crystal; space group; measured; method; result
Cu3MoO3F3; No. 146; -; DFT-r2SCAN; "strongest Raman line 746 cm-1; strongest Raman line percent of area 53; strongest Raman line efficiency 61000 ×10⁻⁹ per cm per sr; total Raman efficiency 110000 ×10⁻⁹ per cm per sr; mean electronic permittivity 9.33"
monoclinic Ga2S3; No. 9; Ga2S3 (γ, F-43m): electronic permittivity 5.8 (298 K, infrared reflectivity); DFT-r2SCAN; "strongest Raman line 230 cm-1; strongest Raman line percent of area 46; strongest Raman line efficiency 1300 ×10⁻⁹ per cm per sr; total Raman efficiency 2700 ×10⁻⁹ per cm per sr; mean electronic permittivity 5.57"
AgAlTeSe; No. 24; -; r2SCAN+rVV10 and r2SCAN; "strongest Raman line 166 cm-1; strongest Raman line percent of area 44; strongest Raman line efficiency 1400 ×10⁻⁹ per cm per sr; total Raman efficiency 3100 ×10⁻⁹ per cm per sr; mean electronic permittivity 6.89"
Ag2SiS3; No. 36; -; DFT-r2SCAN; "strongest Raman line 326 cm-1; strongest Raman line percent of area 22; strongest Raman line efficiency 880 ×10⁻⁹ per cm per sr; total Raman efficiency 3900 ×10⁻⁹ per cm per sr; mean electronic permittivity 6.17"
Co2TiSi; Fm-3m; -; DFT-r2SCAN; strongest Raman line 242 cm-1
Ba3Sc2Ge4O14; No. 5; -; DFT-r2SCAN; "strongest Raman line 537 cm-1; strongest Raman line percent of area 13; strongest Raman line efficiency 47 ×10⁻⁹ per cm per sr; total Raman efficiency 360 ×10⁻⁹ per cm per sr; mean electronic permittivity 3.39"
rhombohedral LaGaO3; R-3c; -; DFT-r2SCAN; "strongest Raman line 279 cm-1; strongest Raman line percent of area 47; strongest Raman line efficiency 69 ×10⁻⁹ per cm per sr; total Raman efficiency 150 ×10⁻⁹ per cm per sr; mean electronic permittivity 4.65"
Ba3GeO5; No. 160; -; DFT-r2SCAN; "strongest Raman line 747 cm-1; strongest Raman line percent of area 13; strongest Raman line efficiency 34 ×10⁻⁹ per cm per sr; total Raman efficiency 270 ×10⁻⁹ per cm per sr; mean electronic permittivity 3.40"
MgGa2Te2Se2; No. 5; -; r2SCAN+rVV10 and r2SCAN; "strongest Raman line 102 cm-1; strongest Raman line percent of area 39; strongest Raman line efficiency 3900 ×10⁻⁹ per cm per sr; total Raman efficiency 10000 ×10⁻⁹ per cm per sr; mean electronic permittivity 6.87"
ZnSc2GeO6; R3; -; DFT-r2SCAN; "strongest Raman line 533 cm-1; strongest Raman line percent of area 12; strongest Raman line efficiency 39 ×10⁻⁹ per cm per sr; total Raman efficiency 330 ×10⁻⁹ per cm per sr; mean electronic permittivity 4.28"
AgMgGaSe3; Cm; -; r2SCAN+rVV10 and r2SCAN; "strongest Raman line 144 cm-1; strongest Raman line percent of area 20; strongest Raman line efficiency 1100 ×10⁻⁹ per cm per sr; total Raman efficiency 5200 ×10⁻⁹ per cm per sr; mean electronic permittivity 6.31"
CdC2H3PO3·H2O; No. 31; -; r2SCAN+rVV10 and r2SCAN; "strongest Raman line 72 cm-1; strongest Raman line percent of area 14; strongest Raman line efficiency 110 ×10⁻⁹ per cm per sr; total Raman efficiency 770 ×10⁻⁹ per cm per sr; mean electronic permittivity 2.80"
HgBeTe2; Pmc21; -; r2SCAN+rVV10 and r2SCAN; "strongest Raman line 134 cm-1; strongest Raman line percent of area 39; strongest Raman line efficiency 6200 ×10⁻⁹ per cm per sr; total Raman efficiency 16000 ×10⁻⁹ per cm per sr; mean electronic permittivity 9.27"
calcium titanium oxide (Ca2Ti7O16); No. 148; -; DFT-r2SCAN; "strongest Raman line 262 cm-1; strongest Raman line percent of area 17; strongest Raman line efficiency 370 ×10⁻⁹ per cm per sr; total Raman efficiency 2200 ×10⁻⁹ per cm per sr; mean electronic permittivity 6.17"
L21 Pd2MnSn; -; -; DFT-r2SCAN; strongest Raman line 103 cm-1
AgTaO(SeO3)2; No. 63; -; r2SCAN+rVV10 and r2SCAN; "strongest Raman line 796 cm-1; strongest Raman line percent of area 20; strongest Raman line efficiency 500 ×10⁻⁹ per cm per sr; total Raman efficiency 2500 ×10⁻⁹ per cm per sr; mean electronic permittivity 4.36"
Sr2CaO3; Fddd; -; DFT-r2SCAN; "strongest Raman line 424 cm-1; strongest Raman line percent of area 29; strongest Raman line efficiency 1.8 ×10⁻⁹ per cm per sr; total Raman efficiency 6.1 ×10⁻⁹ per cm per sr; mean electronic permittivity 3.53"
RbGeB3O7; No. 33; -; DFT-r2SCAN; "strongest Raman line 437 cm-1; strongest Raman line percent of area 19; strongest Raman line efficiency 29 ×10⁻⁹ per cm per sr; total Raman efficiency 150 ×10⁻⁹ per cm per sr; mean electronic permittivity 2.47"
Na4Ga3Si3O12Br; P-43n; -; DFT-r2SCAN; "strongest Raman line 470 cm-1; strongest Raman line percent of area 62; strongest Raman line efficiency 42 ×10⁻⁹ per cm per sr; total Raman efficiency 68 ×10⁻⁹ per cm per sr; mean electronic permittivity 2.38"
Mg4CdSe5; P3m1; -; r2SCAN+rVV10 and r2SCAN; "strongest Raman line 175 cm-1; strongest Raman line percent of area 15; strongest Raman line efficiency 12 ×10⁻⁹ per cm per sr; total Raman efficiency 78 ×10⁻⁹ per cm per sr; mean electronic permittivity 4.60"
Nb2Si2O8(SO4); Cc; -; DFT-r2SCAN; "strongest Raman line 1056 cm-1; strongest Raman line percent of area 19; strongest Raman line efficiency 110 ×10⁻⁹ per cm per sr; total Raman efficiency 600 ×10⁻⁹ per cm per sr; mean electronic permittivity 3.17"
Ag3AsSe3; No. 161; -; DFT-r2SCAN; "strongest Raman line 241 cm-1; strongest Raman line percent of area 44; strongest Raman line efficiency 7900 ×10⁻⁹ per cm per sr; total Raman efficiency 18000 ×10⁻⁹ per cm per sr; mean electronic permittivity 8.93"
full-Heusler Ru2MnSi; -; -; DFT-r2SCAN; strongest Raman line 219 cm-1
rubidium mercury selenide (Rb6HgSe4); No. 186; -; r2SCAN+rVV10 and r2SCAN; "strongest Raman line 78 cm-1; strongest Raman line percent of area 28; strongest Raman line efficiency 200 ×10⁻⁹ per cm per sr; total Raman efficiency 720 ×10⁻⁹ per cm per sr; mean electronic permittivity 3.89"